First-principles data

## orthorhombic ZrGa (Cmcm)
r²SCAN results
permittivity at 633 nm (ε1): 1.7
permittivity at 633 nm (ε2): 15

## tetragonal Sc₃TiCo₄ (P4/mmm)
r²SCAN results
permittivity at 633 nm (ε1): 13
permittivity at 633 nm (ε2): 17

## cubic Ca₂PdAg (Fm3̄m)
r²SCAN results
permittivity at 633 nm (ε1): -12
permittivity at 633 nm (ε2): 7.1

## hexagonal LaTiGe₃ (P6₃/mmc)
r²SCAN results
permittivity at 633 nm (ε1): 12
permittivity at 633 nm (ε2): 21

## orthorhombic ZrW₅Mo₆ (Immm)
r²SCAN results
permittivity at 633 nm (ε1): -1.9
permittivity at 633 nm (ε2): 24

## Pd3InAl2 (P4/mmm)
r²SCAN results
permittivity at 633 nm (ε1): -5.5
permittivity at 633 nm (ε2): 5.0

## tetragonal Ir₂Zn₂Ga (P4/mbm)
r²SCAN results
permittivity at 633 nm (ε1): 8.2
permittivity at 633 nm (ε2): 13

## Sr2RhAg (P4/mmm)
r²SCAN results
permittivity at 633 nm (ε1): -6.9
permittivity at 633 nm (ε2): 15

## cubic MgNi₂Ga (Fm3̄m)
r²SCAN results
permittivity at 633 nm (ε1): -4.1
permittivity at 633 nm (ε2): 11

## rhombohedral Y₈Ge₃SeS₄ (R3̄m)
r²SCAN results
permittivity at 633 nm (ε1): 5.0
permittivity at 633 nm (ε2): 8.8

## SbSe (P-3m1)
r2SCAN+rVV10 results
permittivity at 633 nm (ε1): 23
permittivity at 633 nm (ε2): 30

## hexagonal Ti₆MnGe₂ (P6̄2m)
r²SCAN results
permittivity at 633 nm (ε1): -0.27
permittivity at 633 nm (ε2): 20

## tetragonal LiTh₂Si₂ (P4/mbm)
r²SCAN results
permittivity at 633 nm (ε1): 6.1
permittivity at 633 nm (ε2): 25

## tetragonal Hf₃Ge₂ (P4/mbm)
r²SCAN results
permittivity at 633 nm (ε1): 5.5
permittivity at 633 nm (ε2): 15

## MgPd9Zn2 (P4/mmm)
r²SCAN results
permittivity at 633 nm (ε1): -7.2
permittivity at 633 nm (ε2): 17

## Sc3Rh7P4 (C2/m)
r²SCAN results
permittivity at 633 nm (ε1): 6.0
permittivity at 633 nm (ε2): 23